DFT results

LDA on r²SCAN+rVV10 geometries gives a free-standing (001) slab of monoclinic (P21/c) HfO2 with 6 cation layers (2×1 cell, bare, doped with 1 Ti for Hf per 53 Å² cell, dopants in the second cation layer) (remark: the same calculation in r2SCAN+rVV10 missed its lab check) an E_segr relative to Ti in the middle of the slab (negative means segregation is preferred) of -0.133 eV per Ti.
DFT (r2SCAN) predicts that diffusion of interstitial hydrogen in calcium difluoride (CaF2) (Fm-3m) (path: the lowest for long-range travel, charge -1) (remark: a rival form or path lies close; not checked against measurements) has a lowest principal component of the activation elastic dipole tensor, transition state minus the orientation average of the ground state (positive if the crystal expands) of 0.7 eV, an intermediate principal value of the saddle-point elastic dipole tensor relative to the orientation-averaged ground state (positive = expansive) of 2.9 eV and a largest principal value of the saddle-point elastic dipole tensor relative to the orientationally averaged ground-state dipole tensor (positive for lattice expansion) of 3.8 eV.
ωB97M-V/SMD//B3LYP-D4 predicts that the Si–N bond-breaking reaction between NH2O⁻ and a cluster mimicking silicon nitride (Si(NHSiH3)2F-NHSiH3) under aqueous conditions (3 further explicit waters, etchant at 1 mol/L, associative path) (remark: this method missed its lab check; ωB97M-V's Si-N barriers are far below those from measured etch rates) has an activation free energy at 25 °C (largest rise from the reactants or any earlier minimum) of 59.7 kJ/mol, a common logarithm of the transition-state theory (TST) rate per bond per second in 1 molar etchant at 25 °C of 2.3 and a log k2 (Eyring, per bond, k2 in M⁻¹ s⁻¹, 25 °C, infinite dilution) of 7.0.
ωB97X-D3(BJ) gives the gas-phase InCl3···Al(CH3)3 adduct formed prior to ligand exchange to In(CH3)Cl2 and Al(CH3)2Cl (singlet) a d(Al–Cl) for the bond formed by the reaction of 5.35 Å and a MBO of the Al–Cl bond that forms in the reaction of 0.00.
HSE06-D3(BJ)//r²SCAN+rVV10 predicts that the reaction hexyne → C6H10(CH3)* (in which the surface's Si-C bond parts, with what it took from the surface in brackets; hexyne = 3-hexyne) on methylated amorphous SiO2 as a model for SiOCH, with 2.8 Si–CH3 nm⁻² and 1.4 OH nm⁻² (1.45 nm² cell) (remark: not checked against measurements; one patch of a glass that a learned potential made; the slab may have a lower form) has a ΔE_rxn (separated reactants → adsorbed products) of -0.56 eV.
PBEsol (partly with r²SCAN force constants) + T-matrix and Boltzmann transport predicts that substitutional boron on the oxygen site in magnesium monoxide (MgO) (charge +3, B relaxed off the site, like an interstitial beside a vacancy, no free-carrier scattering, 1e20 defects/cm³) (remark: the same calculation in r2SCAN missed its lab check on dopants that give free carriers; the defect's scattering is probably a little low) has a lattice thermal conductivity κL at 300 K for a boundary mean free path of 20 nm of 14.0 W/m-K, a lattice thermal conductivity κL at 300 K for a boundary mean free path of 100 nm of 20.4 W/m-K and a lattice thermal conductivity κL at 300 K for a boundary mean free path of 1000 nm of 26.9 W/m-K.
rev-vdW-DF2 on r²SCAN+rVV10 geometries predicts that free-standing h-BN monolayer with one B vacancy and one Ni adatom, at 6% biaxial tensile strain (remark: not checked against measurements; the top is a crossing of two electronic states; leaving the opening costs more) has an energy barrier for passing through the monolayer from the landing site of 0.09 eV.
B3LYP-D4/C-PCM with 12 explicit outer waters gives [Cu(NCS)(H2O)5]⁺(aq) (octahedral, doublet, ligand bound by 1 N; ligand, in any protonation state: thiocyanate) a mean length of the bonds between Cu and ligand N of 1.941 Å, a mean Cu–O(water) bond distance of 2.209 Å, a number of hydrogen bonds donated to outer-sphere water molecules of 10 and a number of HOH···solute hydrogen bonds from the outer waters of 7.
LAK on r²SCAN geometries predicts that a Zn atom (bonded to 5 O; 3.73 Å from the defect) at an O vacancy (charge 0; the missing O was bonded to 1 In and 2 Ga; nearest metals Ga at 1.7 Å, In at 2.0 Å, Ga at 2.1 Å, Ga at 3.0 Å and Zn at 3.3 Å) in amorphous InGaZnO4 cooled from the melt at 270 K/ps (remark: such values missed their lab check; a learned potential made the glass) has a zinc-67 quadrupolar coupling C_Q of 26.8 MHz.
r²SCAN+rVV10 predicts that one Ne atom on free-standing pristine monolayer h-BN (remark: r2SCAN+rVV10 missed its lab check on the few such cases measured) has a physisorption energy (negative if bound) of -0.057 eV.
rev-vdW-DF2 predicts that the reaction SiH2SiH2* → 2 SiH2* on Co/Si-terminated CoSi(100) precovered with 12.8 Si per nm² (1.17 nm² cell) (remark: not checked against measurements; the surface itself rearranges) has an energy change of the surface reaction, each species adsorbed on its own of 0.15 eV.
ωB97M-V//ωB97X-D3(BJ) predicts that the breakup of the free negative ion RhCl(PF3)⁻ into Rh(PF3)⁻ and Cl fragments (remark: not checked against measurements; unsure, as CCSD(T) disagrees) has an energy change on dissociation at 0 K of 5.03 eV.
rev-vdW-DF2 predicts that CH3NCH2 surface species on an MoSi2(112) slab (tetragonal, Si-terminated) has a vibrational zero-point energy change accompanying adsorption of 0.06 eV, an adsorbate net charge from Bader charge analysis of -1.30 e, a ΔWF on adsorption, 1.24 nm² per adsorbate of -0.41 eV and a highest adsorbate normal-mode frequency (harmonic approximation) of 2990 1/cm.
LAK on r²SCAN geometries gives a Ga atom (bonded to 5 O; 2.36 Å from the defect) at interstitial H (charge -1; as a hydroxyl; nearest metals Ga at 2.4 Å, Zn at 2.4 Å, Zn at 2.7 Å, Zn at 3.1 Å and Zn at 3.2 Å) in amorphous gallium-zinc oxide (1:1 Ga:Zn) (remark: such values missed their lab check; a learned potential made the glass; metals trap two of the electrons, and in HSE06 such forms are almost never as stable as charge +1; includes a lasting rearrangement of the glass) a ⁷¹Ga C_Q of -15.8 MHz.
PBE0-D3(BJ)//ωB97X-D3(BJ) predicts that the gas-phase dissociation Ge(iPr)Cl3 → Ge(iPr)Cl2 + Cl (remark: not checked against measurements) has a BDE(0 K) of 3.95 eV.
r²SCAN+rVV10 predicts that an O atom (in C3H9HfO3; bonded to C and Hf; one of 3 alike) of the adsorbed product of the step Si-H* + Hf(OMe)4 → Si-Hf(OMe)3* + MeOH on 2×1-reconstructed Si(100) slab with both atoms of every dimer singly H-terminated (coverage 0.85 per nm²) (remark: the product may have lower forms) has a r(O-C) of 1.40 Å, a r(O-Hf) of 1.90 Å and a z coordinate relative to the highest non-hydrogen atom of the slab without adsorbate of 3.5 Å.
DFT (r2SCAN) predicts that Nb segregated to the coincidence interface between Mo(001) and TiN(001) (substituting for Mo 2.9 Å from the interface plane, one solute atom per 0.79 nm², matched at 8:9 surface cells, rotated by 45°, TiN strained by -0.7% and -0.7%) (remark: not checked against measurements; an idealized interface, with no sites tried inside the TiN) has a segregation energy relative to a substitutional site in bulk Mo (negative = favorable segregation) of 0.04 eV.
r²SCAN on r²SCAN+rVV10 geometries predicts that one Kr atom in threefold-coordinated (sp²) amorphous BN (at one cell's bottleneck, in a ring of 9 B and 9 N atoms, centred 2.07 Å from the nearest atom of the undisturbed glass, closest contact Kr to N 2.60 Å) (remark: not checked against measurements; the glass is a bond-switching model; bonds of the glass change) has an overall permeation barrier along the optimal minimum-energy path (MEP) through the glass, referenced to the isolated gas species of 2.43 eV and a diffusion activation energy ED (maximum along the most favourable pathway through the glass, measured from the most stable site) of 2.06 eV.
r²SCAN+rVV10//rev-vdW-DF2 gives AlH2 adsorbate on Al-terminated γ-TiAl (110) (remark: the same calculation in rev-vdW-DF2 missed its lab check; some starts fell apart, so it may be short-lived; the slab's lower magnetic state isn't used) a ΔEf vs. Al(s) and H2(g) of -0.57 eV.
ωB97M-V//ωB97X-D3(BJ) gives the gas-phase ion-pair formation e⁻ + InF2Br → InF2⁺ + Br⁻ + e⁻ (remark: not checked against measurements) a thermodynamic energy threshold E_thr at 0 K of 8.83 eV.
PBEsol on rescaled r²SCAN geometries predicts that a free-standing wire, 0.85 nm across and running along [010], of titanium monosilicide (TiSi) (Pnma) (14 atoms per repeat, as Ti7Si7) has a maximum atomic magnetic moment of 1.23 μB, a minimum atomic magnetic moment m_min (negative when opposite to the largest moment) of -0.02 μB and a signed sum of atomic magnetic moments in the 14-atom cell of 2.71 μB.
ωB97M-V//PBE0-D3(BJ) gives the gas-phase reaction Rh(iPr-amd)3 + H2 → RhH(iPr-amd)2 + HiPr-amd (iPr-amd: N,N'-diisopropylacetamidinato) (remark: not checked against measurements; oxidative addition wasn't searched) a ΔH^‡ at 298 K for one step, referenced to isolated reactants of 121.7 kJ/mol, a single-step Gibbs energy of the transition state relative to separated reactants at 298 K and 1 bar of 158 kJ/mol, a single-step Gibbs energy of the transition state relative to separated reactants at 500 K and 1 bar of 182 kJ/mol and a single-step Gibbs energy of the transition state relative to separated reactants at 700 K and 1 bar of 205 kJ/mol.
optB86b-vdW on r²SCAN geometries gives dissolved Ni in Rh (Fm-3m) (remark: the same calculation in r2SCAN missed its lab check on differences between solutes) an activation energy for vacancy-mediated diffusion at equilibrium, referenced to the most stable site of 3.63 eV.
r²SCAN+rVV10 predicts that wurtzite Al0.67Sc0.33N with Be on 6.25% of the cation sites and compensating vacancies on 2.08% of the N sites (stress-free, one quasi-random Al29Sc16Be3N47 cell, single domain) (remark: this method missed its lab check) has a piezoelectric strain constant d33 of 22.6 pm/V, a piezoelectric strain constant d31 of -8.1 pm/V, a piezoelectric strain constant d15 of -2.9 pm/V and a clamped-film piezoelectric coefficient d33,f along c of 13.05 pm/V.
DFT (r2SCAN) predicts that a suspended (111)-oriented film, 0.67 nm in thickness, of iridium (Ir) (Fm-3m) (3 atomic layers, with 7.8 N atoms/nm² adsorbed in an ordered layer on the top face, 300 K, current along [1-21]) (remark: not checked against measurements; the adsorbed layer is unstable against desorbing as molecules) has a ballistic conductance per unit width of 11.4 G₀/nm, a ballistic conductance per unit cross-sectional area of 1.33 ×10¹⁵ S/m², a per-area ballistic conductance ratio (G/A)/(G/A)_bulk of 0.669, a σ/σ_bulk (same constant τ) of 0.443 and a ballistic conductance normalised by that of the bare film for the same transport direction of 0.650.
DFT (r2SCAN) gives the arsenic-fluorine pair (As_Si–F_C) in 4H-carborundum (in its lowest form at each charge) (remark: not checked against measurements) a relaxation volume ΔV_rel of the 0 charge state of 9.2 Å³, a biaxial strain coefficient of the formation energy, (001) plane, tensile strain positive, charge state q = 0 of -62 meV/%, a strain sensitivity of the defect formation energy under [100] uniaxial tensile stress, signed minimum over orientations (q = 0) of -99 meV/% and a strain sensitivity of the defect formation energy under [100] uniaxial tensile stress, signed maximum over orientations (q = 0) of 106 meV/%.
r²SCAN+rVV10 gives polar orthorhombic (Pca21) ZrO2 with Y on 6.25% of the cation sites and Ta on 6.25% of the cation sites ((001) film at 0% biaxial strain, one quasi-random Zr28Y2Ta2O64 cell, single domain, axis 1 the long one and 3 along the polarization as counted from fluorite) (remark: not checked against measurements) a stiffness matrix element C44 of 86 GPa, a stiffness matrix element C55 of 87 GPa and a stiffness matrix element C66 of 123 GPa.
scalar-relativistic r²SCAN predicts that a pair of neutral Br and Pb atoms in vacuum (lowest electronic state found) has an excitation energy from the lowest to the next electron configuration found at 0.35 Å of 0.54 eV, an excitation energy from the lowest to the next electron configuration found at 0.4 Å of 0.40 eV, an excitation energy from the lowest to the next electron configuration found at 0.45 Å of 0.28 eV, an excitation energy from the lowest to the next electron configuration found at 0.5 Å of 0.04 eV, an excitation energy from the lowest to the next electron configuration found at 0.6 Å of 0.18 eV and an excitation energy from the lowest to the next electron configuration found at 0.7 Å of 0.24 eV.
one-shot HSE06 on r²SCAN+rVV10 orbitals and geometries predicts that a free-standing (-111) slab of monoclinic (P21/c) ZrO2 with 5 cation layers (with 5 H2O taken up on each face per 44 Å² cell) (remark: the same calculation in r2SCAN+rVV10 missed its lab check) has an E_surf (mean of both faces, relative to the crystal and free H2O at 0 K) of -0.53 J m-2 and a ΔE_ads per H2O vs. the bare slab (exothermic if negative) of -0.871 eV.
Experimentally, Ru (hcp, P63/mmc) has a work function of 4.8 eV (polycrystal). r²SCAN+rVV10 on rescaled PBEsol geometries predicts that the (3-1-20) face of elemental ruthenium (Ru) (P6_3/mmc) (unreconstructed, terrace ending in a close pair of planes, vicinal to (10-10), lowest-energy edge termination in PBEsol, whose least coordinated atom is Ru with 7 neighbours) (remark: not checked against measurements; run without spin, though a magnetic state lies lower) has an electron work function of 4.56 eV.
ωB97M-V/SMD//B3LYP-D4 with no outer waters and a literature proton hydration energy predicts that the aqueous equilibrium [CoCl3(H2O)3]⁻ ⇌ [CoCl3(OH)]²⁻ + 2 H2O + H⁺ (remark: this method missed its lab check; the method's mean absolute error on like measurements is 4.1 log units) has a pK_a at 25 °C of 6.3 and a ΔG° of reaction at 25 °C of 35.7 kJ/mol.
LAK on r²SCAN geometries gives an O atom (bonded to 2 In and 1 Ga; to 2 In, 1 Ga and 1 Zn without the defect; 3.97 Å from the defect) at interstitial H (charge -1; as H on metal; nearest metals In at 1.9 Å, In at 2.1 Å, Ga at 2.2 Å, Zn at 3.0 Å and Zn at 3.1 Å) in a-In–Ga–Zn–O with cation ratio In:Ga:Zn = 5:1:3 (remark: such values missed their lab check; a learned potential made the glass; usually not the lowest form at this charge) a NQCC C_Q for ¹⁷O of 4.00 MHz.